First-principles data

We ran LDA on r²SCAN+rVV10 geometries on a free-standing (111) slab of monoclinic (P21/c) Hf0.5Zr0.5O2 with 6 cation layers (Hf and Zr in alternate planes, bare, doped with 2 Y for Hf and 1 O vacancy per 49 Å² cell, dopants in the middle layers) (remark: not checked against measurements) and found that its energy to dissolve bixbyite Y2O3 in the host and precipitate monoclinic HfO2 is 0.659 eV per Y and its doping-induced change in vacuum-level offset (absolute value) is 0.24 eV.